Simulation summary

SrCoCuGe2 in I-4m2, no. 119 by DFT (PBEsol) -> enthalpy of formation -0.4 eV per atom
Hg2Cd2STe3 in Pmmm by DFT-LDA (remark: doubtful: it includes the strain energy of another functional's geometry) -> enthalpy of formation -0.2 eV per atom
Mn2Ni2Au in P4/mbm by hybrid DFT (HSE06) (remark: doubtful: it includes the strain energy of another functional's geometry) -> enthalpy of formation -0.1 eV per atom
MgZrO3 in P4mm, no. 99 by MACE-MPA-0+D3(BJ) (machine-learned potential) -> enthalpy of formation -2.9 eV per atom
antifluorite Be2C by DFT (PBEsol) -> enthalpy of formation -0.3 eV per atom [lab value: formation enthalpy -117.2 kJ/mol (298 K)]
V3Al in P6_3/mmc, no. 194 by DFT (PBEsol) -> enthalpy of formation 0.0 eV per atom
Cs2Ag2ZrSe4 in P1, no. 1 by PET-MAD-S 1.6+D3(BJ) (machine-learned potential) -> enthalpy of formation -1.1 eV per atom
Cr3Se4 in P-1, no. 2 by DFT (PBEsol) -> enthalpy of formation -0.5 eV per atom
BeCd3S4 in I-42m by PET-OMAD-S (machine-learned potential) -> enthalpy of formation -0.7 eV per atom
La3RuSn in Pm-3m by DFT (PBEsol) -> enthalpy of formation -0.4 eV per atom
KVSe2O8 in C2/m by SCAN (remark: doubtful: it includes the strain energy of another functional's geometry) -> enthalpy of formation -1.4 eV per atom
ZrPdSi in P-62m by DFT (PBEsol) -> enthalpy of formation -1.0 eV per atom
HfPd6Ag in Amm2, no. 38 by BEEF-vdW (remark: doubtful: it includes the strain energy of another functional's geometry) -> enthalpy of formation -0.4 eV per atom
Ba2Mg4PbSn3 in P-4m2, no. 115 by MS2 -> enthalpy of formation -0.5 eV per atom
LaRuSn in P4/nmm, no. 129 by hybrid DFT (HSE06) -> enthalpy of formation -0.7 eV per atom
Zr2PdMn3Al2 in P3m1, no. 156 by r²SCAN+rVV10 -> enthalpy of formation -0.3 eV per atom